[a learned potential, on a structure that the potential relaxed and DFT didn't] CsLiGaF5 (C2/c, no. 15): MLIP-relaxed volume (no DFT relaxation) = 14.72 Å³/atom, E_f (MLIP energy and geometry, not DFT-relaxed) = -3.083 eV/atom, MLIP energy above competing phases (MLIP-relaxed structure, no DFT relaxation) = 21 meV/atom
[a learned potential, on a structure that the potential relaxed and DFT didn't] MoRe3B4 (Imm2): MLIP-relaxed volume (no DFT relaxation) = 10.03 Å³/atom, E_f (MLIP energy and geometry, not DFT-relaxed) = -0.153 eV/atom, MLIP energy above competing phases (MLIP-relaxed structure, no DFT relaxation) = 208 meV/atom
[a learned potential, on a structure that the potential relaxed and DFT didn't] Nb6ZnIn2 (I4/mmm, no. 139): MLIP-relaxed volume (no DFT relaxation) = 18.26 Å³/atom, E_f (MLIP energy and geometry, not DFT-relaxed) = 0.003 eV/atom, MLIP energy above competing phases (MLIP-relaxed structure, no DFT relaxation) = 102 meV/atom
[a learned potential, on a structure that the potential relaxed and DFT didn't] MoCrBeB2 (Cmcm, no. 63): MLIP-relaxed volume (no DFT relaxation) = 9.20 Å³/atom, E_f (MLIP energy and geometry, not DFT-relaxed) = -0.308 eV/atom, MLIP energy above competing phases (MLIP-relaxed structure, no DFT relaxation) = 99 meV/atom